## α-cristobalite SiO2(101) slab bearing 4.9 single silanols (≡Si-OH) per square nanometer of surface, band of the O-H stretch of OH bonded to Hf (the 3rd highest in wavenumber of 3 such; one mode per cell) at the reacting site before the step Hf-O-H* + SiCl4 → Hf-O-SiCl3* + HCl (earlier: HfCl4 binds at O-H and loses Cl as HCl, then H2O replaces the grafted group's Cl with OH, releasing HCl (three times)), 1.6 nm² cell
DFT (PBEsol) results
remark: not checked against measurements
infrared intensity (per cell, field normal to the surface): 23 km/mol

## otherwise hydrogen-saturated 2×1 silicon (001) surface, band of the symmetric Si-H stretch of SiH3 bonded to Ge (one mode per cell) at the reacting site after the step SiH3CH3(g) → SiH3* + CH3* (at the two atoms of one dimer (bare Ge and bare Ge)), 2.4 nm² cell
DFT (PBEsol) results
remark: not checked against measurements; the product may have lower forms
infrared intensity (per cell, field normal to the surface): 24 km/mol

## β-Si3N4(0001) surface terminated with 6.0 NH2 and 6.0 NH per nm², band of the N-H stretch of hydrogen-bonded NH bonded to two Si (2 modes per cell) at the reacting site after the step N-H* + SiMe2(NMe2)2 → N-SiMe2(NMe2)* + HNMe2, 1.5 nm² cell
DFT (PBEsol) results
remark: not checked against measurements; the product may have lower forms; rough, from few k-points
infrared intensity (per cell, summed over both in-plane directions): 1400 km/mol